the (001) MnAsS surface (space group No. 31) (As-terminated, with Mn beneath and, on the other side, S-terminated, with Mn beneath) was studied in DFT (r2SCAN), where its mean surface energy equals 0.58 J/m² and its mean tensile surface stress averaged over directions equals 1.5 N/m.
Within r2SCAN+rVV10, the (10$\bar{1}$1) Hg$_{5}$Te$_{4}$S surface (space group No. 160) (Hg-terminated, with S beneath and, on the other side, Te-terminated, with Hg, Te, Hg and Te beneath) is found to have a mean surface energy of 0.30 J/m² and a mean tensile surface stress averaged over directions of 0.1 N/m.
Within DFT (r2SCAN), the (0001) surface of Zr5CuSn3 (space group P63/mcm) (ending in Zr (out of Zr2Cu) over Zr3Sn3 and, on the other side, ending in ZrCu (out of Zr2Cu) over Zr3Sn3) is found to have a mean surface energy of 1.60 J/m² and a mean tensile surface stress averaged over directions of 1.3 N/m.
the (001) Hg$_{2}$ZnO$_{3}$ surface (space group No. 36) (terminated by half a layer of O, with Zn beneath and, on the other side, terminated by half a layer of O, with 2 O beneath) was studied in DFT (r2SCAN), where its mean surface energy equals 0.59 J/m² and its mean tensile surface stress averaged over directions equals 0.2 N/m.
Within DFT (r2SCAN), the (110) Cd$_{3}$BeS$_{4}$ surface (space group No. 121) (S-terminated, with 2 Cd beneath and, on the other side, CdBeS$_{2}$-terminated, with S beneath) is found to have a mean surface energy of 0.50 J/m², a filled surface states above valence top of 0.14 eV and a mean tensile surface stress averaged over directions of 0.2 N/m.
the (111) C15 ZrCo$_{2}$ surface (Zr-terminated, with Co beneath and, on the other side, terminated by 3 Co, with Zr beneath) was studied in DFT (r2SCAN), where its mean surface energy equals 2.50 J/m² and its mean tensile surface stress averaged over directions equals 1.5 N/m.
Within r2SCAN+rVV10, the (101) Ag$_{2}$InGaTe$_{4}$ surface (space group No. 82) (Te-terminated, with In beneath and, on the other side, Ag-terminated, with Te and Ag beneath) is found to have a mean surface energy of 0.42 J/m² and a mean tensile surface stress averaged over directions of 0.1 N/m.
the (0001) ScRh$_{3}$Ga$_{2}$ surface (space group No. 164) (Rh-terminated, with Ga beneath and, on the other side, Ga-terminated, with Rh beneath) was studied in DFT (r2SCAN), where its mean surface energy equals 1.88 J/m² and its mean tensile surface stress averaged over directions equals 1.3 N/m.